Calculated properties

r²SCAN with spin–orbit coupling predicts that Zn3NF3 (Pm-3m) has a depth of the split-off band below the valence-band maximum of 0.052 eV, a spin splitting ΔEVB of 0.00 meV, a linear-in-k valence-band spin-splitting parameter of 0.00 eV Å, a spin splitting of the conduction band of 0.00 meV and a conduction-band spin-splitting coefficient α of 0.00 eV Å.
r²SCAN with spin–orbit coupling predicts that tetragonal AgCuAl₂Te₄ (I-4) has a depth of the split-off band below the valence-band maximum of 0.52 eV, a spin splitting ΔEVB of 5 meV, a linear-in-k valence-band spin-splitting parameter of 0.23 eV Å and a spin splitting of the conduction band of 0.00 meV.
r²SCAN with spin–orbit coupling predicts that trigonal Y₆Al₂SiS₁₄ (P3) has a depth of the split-off band below the valence-band maximum of 0.10 eV, a spin splitting ΔEVB of 8 meV, a linear-in-k valence-band spin-splitting parameter of 0.13 eV Å and a spin splitting of the conduction band of 12 meV.
r²SCAN with spin–orbit coupling gives hexagonal Ba₂Mg₂GeSi (P-6m2) a depth of the split-off band below the valence-band maximum of 0.13 eV, a spin splitting ΔEVB of 0.00 meV, a spin splitting of the conduction band of 0.00 meV and a conduction-band spin-splitting coefficient α of 0.08 eV Å.
r²SCAN with spin–orbit coupling gives chalcopyrite BeSiAs2 (I-42d) a depth of the split-off band below the valence-band maximum of 0.29 eV, a spin splitting ΔEVB of 0.00 meV and a spin splitting of the conduction band of 11 meV.
r²SCAN with spin–orbit coupling gives BaGeF6 (Fm-3m) a depth of the split-off band below the valence-band maximum of 0.033 eV, a spin splitting ΔEVB of 0.00 meV, a linear-in-k valence-band spin-splitting parameter of 0.00 eV Å, a spin splitting of the conduction band of 0.00 meV and a conduction-band spin-splitting coefficient α of 0.00 eV Å.
r²SCAN with spin–orbit coupling gives hexagonal LiLa₃GeS₇ (P6₃) a depth of the split-off band below the valence-band maximum of 0.14 eV, a spin splitting ΔEVB of 0.00 meV, a linear-in-k valence-band spin-splitting parameter of 0.06 eV Å and a spin splitting of the conduction band of 0.00 meV.
r²SCAN with spin–orbit coupling gives K3NaHf2S6 (C2/m) a depth of the split-off band below the valence-band maximum of 0.17 eV, a spin splitting ΔEVB of 0.00 meV, a linear-in-k valence-band spin-splitting parameter of 0.00 eV Å, a spin splitting of the conduction band of 0.00 meV and a conduction-band spin-splitting coefficient α of 0.00 eV Å.